When a Zn atom (bonded to 4 O; 3.32 Å from the defect) at an O vacancy holding one H (charge -1; as H on metal; the missing O was bonded to 1 In and 2 Zn; nearest metals Zn at 1.8 Å, Zn at 2.0 Å, In at 2.2 Å, In at 3.2 Å and Zn at 3.3 Å) in a-InZnO (In:Zn = 1:2) is calculated with LAK on r2SCAN geometries (remark: such values missed their lab check; a learned potential made the glass; it may ionize in a larger cell; metals trap two of the electrons, and in HSE06 such forms are almost never as stable as charge +1), the QCC C_Q for Zn-67 is 26.2 MHz. When the reactant complex of the gas-phase abstraction Ru(Me-amd)2(CO)2 + H → Ru(CH3NC(CH2)NCH3)(Me-amd)(CO)2 + H2 (doublet; Me-amd: N,N'-dimethylacetamidinate) is calculated with ωB97X-D3(BJ), the entropy with respect to the infinitely separated reactants (298 K, 1 bar) is -69.4 J/(mol K), the sum of Hirshfeld atomic charges Σq over the fragment from reactant 1 is -0.01 e and the summed atomic spin populations Σρ_spin of the reactant 1 fragment is 0.03. We ran r²SCAN on Ga on the Y site (Ga<sub>Y</sub>) in rhombohedral yttrium oxyfluoride (R-3m) (remark: this charge state isn't settled) and found that its QTAIM charge of the Ga atom with the defect in the +3 charge state is 2.04 e and its QTAIM charge of the Ga atom with the defect in the +2 charge state is 2.04 e. We ran optB88-vdW//rev-vdW-DF2 on CH<sub>3</sub>CH<sub>2</sub>CH<sub>3</sub>* → CH<sub>3</sub>CH<sub>2</sub>CH<sub>2</sub>* + H* on the Al-terminated Al<sub>3</sub>Ta(110) surface (remark: not checked against measurements) and found that its reaction energy at infinite separation of the adsorbed species is 0.53 eV. When gaseous Si2H4 (name: disilene) is calculated with B2GP-PLYP-D3(BJ)//ωB97X-D3(BJ), the vertical ionization potential is 7.93 eV, the adiabatic ionization potential is 7.79 eV and the EA (adiabatic) is 1.15 eV. We ran scalar-relativistic CCSD(T) on the lanthanum–gold neutral-atom pair in isolation (lowest electronic state found, relative to the separate atoms) (remark: not checked against measurements) and found that its interaction energy ΔE<sub>int</sub> at 0.45 Å is 6501.2 eV, its interaction energy ΔE<sub>int</sub> at 0.5 Å is 4705.9 eV, its interaction energy ΔE<sub>int</sub> at 0.6 Å is 2608.6 eV, its interaction energy ΔE<sub>int</sub> at 0.7 Å is 1501.2 eV, its interaction energy ΔE<sub>int</sub> at 0.8 Å is 907.3 eV and its interaction energy ΔE<sub>int</sub> at 0.9 Å is 560.8 eV. We ran r2SCAN-D4/SMD//B3LYP-D4 on the aqueous cleavage of the Ge-H bond of GeH(GeH3)2-H (a cluster model of germanium) by F⁻ with NH4⁺ (3 further explicit waters, etchant at 1 mol/L, its parts already together, direct path with no adduct) (remark: this method missed its lab check; ωB97M-V's barriers for Ge and SiGe are far above those from measured etch rates) and found that its overall free-energy barrier ΔG‡ (25 °C, largest climb from the reactants or any earlier minimum) is 135.8 kJ mol⁻¹ and its per-bond log10 TST rate (rate in s⁻¹) for 1 M preassociated etchant at T = 25 °C is -11.0. We ran scalar-relativistic CCSD(T) on an isolated pair of neutral Mo and In atoms (lowest electronic state found, relative to the separate atoms) (remark: not checked against measurements) and found that its interaction energy ΔE<sub>int</sub> at 0.4 Å is 5631.8 eV, its interaction energy ΔE<sub>int</sub> at 0.45 Å is 4016.9 eV, its interaction energy ΔE<sub>int</sub> at 0.5 Å is 2970.6 eV, its interaction energy ΔE<sub>int</sub> at 0.6 Å is 1709.6 eV, its interaction energy ΔE<sub>int</sub> at 0.7 Å is 1000.7 eV and its interaction energy ΔE<sub>int</sub> at 0.8 Å is 587.6 eV. When an isolated pair of neutral Be and Sn atoms (lowest electronic state found, head-on collision, by centre-of-mass energy) is calculated with scalar-relativistic Hartree-Fock (remark: not checked against measurements), the minimum approach distance at an energy of 1000 eV is 0.3691 angstrom and the minimum approach distance at an energy of 3000 eV is 0.2302 angstrom. When gaseous GeH3(NCO) (name: (isocyanato)germane) is calculated with r2SCAN-D4//ωB97X-D3(BJ) (remark: not checked against measurements), the vertical ionization potential is 10.44 eV, the adiabatic ionization potential is 10.23 eV, the EA (adiabatic) is 0.13 eV and the negative-ion vertical detachment energy is 2.19 eV. When Au on Al's site in CuAu-ordered GaAlAs2 (P-4m2) (an ordered alloy, in the growth that favours it most, with chemical potentials relative to the elements of 0 eV for Au and -1.17 eV for Al) is calculated with r2SCAN with HSE06 band edges (remark: not checked against measurements), the defect formation energy of the 0 charge state for E<sub>F</sub> at the valence band edge is 1.74 eV, the defect formation energy of the -1 charge state for E<sub>F</sub> at the valence band edge is 2.37 eV, the defect formation energy of the -2 charge state for E<sub>F</sub> at the valence band edge is 3.43 eV and the E<sub>form</sub> (E<sub>F</sub> at midgap) is 1.45 eV. When SiO* → O* + Si* on W(110) is calculated with optB88-vdW//rev-vdW-DF2 (remark: the same calculation in rev-vdW-DF2 missed its lab check), the reaction barrier measured from the adsorbed reactant is 0.13 eV and the E<sub>TS</sub> relative to the gas-phase reactant is -3.17 eV.